| Crystal | Symmetry | Case | Functional | Result |
|---|---|---|---|---|
| Sn4ZnAlIn4Mg2 | I222, #23 | -1.5% biaxial strain in the (010) plane | PET-MAD-S 1.6 (machine-learned potential) | E(ε) − E(0) 1.655 meV per atom; ⟨σ_∥⟩ (tension positive) -0.724 GPa |
| SnCdCu2Te4 | Aem2, #39 | - | rev-vdW-DF2 | D(E) averaged from about 0.4 eV below to about 0.4 eV above E_F 0.328 states/eV per atom |
| SnIn5Sb2AsTe | P1, #1 | +3% biaxial strain in the (001) plane | BEEF-vdW | theoretical energy gap 0.0 eV |
| Ta4C5 | I4/m, #87 | - | DFT (PBEsol) | V/N 12 Å³/atom |
| In3B2As5 | Imm2, #44 | -1.5% biaxial strain in the (100) plane | GAM | V/N 22 Å³/atom |
| CuTa9 | Cmmm, #65 | at 3 GPa | r2SCAN meta-GGA | D(E) averaged from about 0.2 eV below to about 0.2 eV above E_F 1.173 states/eV per atom |
| TaAl2LiO6 | R-3, #148 | - | HSE06 hybrid DFT | cell length a 4.964 Å; c 14.26 Å; D_calc 5.531 g/cm^3; average distance from each atom to its closest neighbor 1.860 Å |
| Zr4HfC4P | I4/mmm, #139 | - | r2SCAN meta-GGA | D(E) averaged from about 0.2 eV below to about 0.2 eV above E_F 0.181 states/eV per atom |